First-principles data

- orthorhombic Ba<sub>2</sub>SrTi<sub>3</sub>O<sub>9</sub> (space group Cmmm, orthorhombic), under 5 GPa: r2SCAN a 5.570 Å, unit-cell parameter b 16.69 Å, c 3.935 Å, mass per unit volume 5.899 g/cm^3, average nearest-neighbor distance 2.124 Å, d<sub>min</sub>(Sr–first shell) 2.728 Å
- trigonal Co<sub>5</sub>Ag<sub>6</sub>Cu (space group P3m1, trigonal), (10-10) biaxial strain, ε<sub>∥</sub> = -3.6%, ε<sub>⊥</sub> = 0: PBE (remark: doubtful) energy relative to the unstrained structure 37.53 meV per atom
- trigonal silver aluminum disulfide (space group P3m1, trigonal), +1% axial strain in the [1-100] direction: PBEsol mean ε<sub>trans</sub> -0.256 %
- orthorhombic Mg<sub>3</sub>ZnO<sub>4</sub> (space group Cmmm, orthorhombic): rigid-ion Morse (force field) bulk modulus B<sub>0</sub> 173 GPa
- rhombohedral NiPTe<sub>3</sub> (space group R-3, rhombohedral): rev-vdW-DF2 mass per unit volume 6.557 g/cm^3, average nearest-neighbor distance 2.520 Å, a 6.905 Å, c 17.39 Å, average Ni-site bond length (6 nearest neighbors) 2.613 Å
- hexagonal Hf<sub>5</sub>ZrN<sub>6</sub> (space group P-6m2, hexagonal): WC density of states within about 0.4 eV of the Fermi energy 0.251 states/eV per atom
- Mg<sub>2</sub>SnBr<sub>6</sub>, nanosheet, in-plane strain: +1.6%, biaxial: PBE energy relative to the unstrained structure 2.547 meV per atom, average in-plane stress σ<sub>2D</sub> (+ tensile, − compressive) 0.522 N/m
- trigonal Ga<sub>3</sub>AlN<sub>3</sub>As (space group P3m1, trigonal): r2SCAN V/N 14 Å³ per atom
- orthorhombic WNbO<sub>4</sub> (space group Cmmm, orthorhombic), (001) biaxial strain, ε<sub>∥</sub> = +4.5%, ε<sub>⊥</sub> = 0: r2SCAN calculated VBM–CBM gap 0.0 eV
- TaNiSi (space group F-43m): r2SCAN bulk modulus B<sub>0</sub> 202 GPa
- ZrHfN2 (space group P4/mmm): revTPSS density of states within about 0.2 eV of the Fermi energy 0.311 states/eV per atom, mean magnitude of the group velocity on the Fermi surface 10.05 10⁵ m/s
- PbZnF4 (space group Cmc21): r2SCAN+rVV10 (remark: doubtful) hole eff. mass (directional harmonic avg.) 2.149 mₑ
- tetragonal Cs<sub>2</sub>AuLuI<sub>6</sub> (space group P4/mmm, tetragonal): PET-OMat-S (machine-learned potential) (remark: without LO-TO splitting) highest-frequency Γ mode without LO–TO splitting 136 1/cm
- orthorhombic In<sub>4</sub>Te<sub>2</sub>SeS (space group Fmm2, orthorhombic), +2% isotropic strain within the (010) plane: PET-OMat-S (machine-learned potential) V/N 32 Å³ per atom
- tetragonal indium(II) selenide (space group I4/mcm, tetragonal): PBEsol V/N 26 Å³ per atom
- L12 CuPt3 (space group Pm-3m), +2.4% shear strain between [110] and [001]: LDA density of states within about 0.2 eV of the Fermi energy 0.775 states/eV per atom, energy relative to the unstrained structure 3.121 meV per atom